Computed values

[r2SCAN] Ti2Fe [No. 63] (remark: metallic, and in good metals electrons carry most of the heat): Pugh ratio (K/G) = 1.58, longitudinal wave speed c_L = 5.98 km s⁻¹, S-wave velocity V_S = 3.51 km s⁻¹, Debye-averaged speed of sound = 3.89 km s⁻¹, Θ_D = 476 K, minimum lattice contribution to the thermal conductivity = 1.2 W/(m K)
[r2SCAN] PbZrSiO5 [No. 15]: m_h* along b = 0.79 mₑ, hole mass m_h at 8 degrees from [101] = 1.7 mₑ, hole mass m_h at 2 degrees from [10−1] = 2.7 mₑ
[r2SCAN] Pd2PtAgAu4 [No. 123]: Bader volume averaged over Pd sites = 15.2 Å^3, Bader volume averaged over Pt sites = 17.2 Å^3, Bader volume averaged over Ag sites = 14.9 Å^3, Bader volume averaged over Au sites = 17.3 Å^3
[r2SCAN] Zr4CO [Pnc2]: Bader volume averaged over Zr sites = 18.2 Å^3, Bader volume averaged over C sites = 15.0 Å^3, Bader volume averaged over O sites = 10.8 Å^3
[r2SCAN] Hf2NiPdSn2 [No. 6]: Hf–Ni nearest-neighbor distance = 2.61 angstrom, Ni–Sn nearest-neighbor distance = 2.62 angstrom, Hf–Pd nearest-neighbor distance = 2.70 angstrom, Pd–Sn nearest-neighbor distance = 2.70 angstrom
[r2SCAN] ZnPt2O6 [No. 162]: logarithmic derivative of the magnetic moment with respect to volume = 0.04, bulk modulus = 144 GPa
[r2SCAN+rVV10] ScAgPo2 [No. 164]: mean atomic volume = 28.2 Å³/atom
[r2SCAN] LiCdPS4 [No. 82]: splitting of the top two valence bands = 0.38 eV
[r2SCAN+rVV10] AgCmTe2 [No. 113]: mean atomic volume = 30.4 Å³/atom
[r2SCAN+rVV10] Tl2CuAuSe4 [No. 82]: lightness in the CIE L*a*b* color space = 62, a* (CIELAB colour) = 1, b* value = 11, CIELAB chroma C* = 11
[r2SCAN+rVV10] Ge3AsP2 [C2/m]: hole DOS mass m_dh = 0.86 mₑ, effective density of states in the valence band at room temperature = 2e+19 per cm³, splitting of the top two valence bands = 0.51 eV
[r2SCAN+rVV10] Sr2CaBiP [No. 123]: ΔH_f = -1.11 eV/atom